{"compound": "AlInCu2Se4", "space_group": "#121", "method": "PET-OMat-S (machine-learned potential)", "bulk modulus B [GPa]": 59}
{"compound": "Cu6PdRh", "space_group": "#123", "method": "HSE", "calculated VBM–CBM gap [eV]": 0.00}
{"compound": "SnHg4Se5", "space_group": "#139", "method": "LDA", "calculated VBM–CBM gap [eV]": 0.00}
{"compound": "Zn2HgBeS4", "space_group": "#160", "method": "r²SCAN", "lowest ω_opt(Γ) (< 0 if imaginary) [cm-1]": 28.29, "relative permittivity εr (electronic contribution, averaged over directions)": 6.011, "orientationally averaged refractive index in the long-wavelength limit": 2.452}
{"compound": "W3TiC2Si2", "space_group": "P3m1", "method": "PET-OMat-S (machine-learned potential)", "formation energy [eV/atom]": -0.21}
{"compound": "K2CsAs", "space_group": "#225", "method": "DD-RSH-CAM", "calculated direct band gap [eV]": 1.621}
{"compound": "AlIn3PAs3", "space_group": "#160", "system": "+3% uniaxial strain along [1-100]", "method": "HISS", "calculated VBM–CBM gap [eV]": 1.33}
{"compound": "GaAuTiSc", "space_group": "#99", "method": "HSE", "elastic stiffness c13 [GPa]": 97.56, "elastic stiffness c33 [GPa]": 170.5, "elastic stiffness c44 [GPa]": 78.50, "VRH Poisson's ratio": 0.314, "isotropic aggregate VP [km/s]": 4.585, "vt (polycrystal) [km/s]": 2.389}
{"compound": "ordered BeSe0.4Te0.6", "space_group": "#119", "system": "at 12 GPa", "method": "r²SCAN", "remark": "without LO-TO splitting", "ω_max(Γ) [cm-1]": 647}
{"compound": "Pb2AgLiI6", "space_group": "#146", "system": "at 4 GPa", "method": "LDA", "average volume per atom [Å3/atom]": 30.7}
{"compound": "La4Al2O", "space_group": "I4/mmm", "method": "HSE03", "lowest ω_opt(Γ) (< 0 if imaginary) [cm-1]": 48.67}
{"compound": "Hg3BiClI2", "space_group": "Pm", "method": "r²SCAN", "average volume per atom [Å3/atom]": 37.9}
{"compound": "Bi4Rh4TiHf3", "space_group": "#215", "method": "AM05", "lowest ω_opt(Γ) (< 0 if imaginary) [cm-1]": 70.63, "optical birefringence (extraordinary minus ordinary)": 0.000}
{"compound": "AgPdZn3", "space_group": "#15", "system": "at 5 GPa", "method": "r²SCAN", "lowest ω_opt(Γ) (< 0 if imaginary) [cm-1]": 50.21}
{"compound": "Rb3SbTe3", "space_group": "#160", "system": "on the lattice of Cs3SbTe3", "method": "evGW0@PBEsol", "calculated direct band gap [eV]": 2.404}
{"compound": "AgNiTi4", "space_group": "#123", "method": "r2SCAN+rVV10", "average volume per atom [Å3/atom]": 15.6}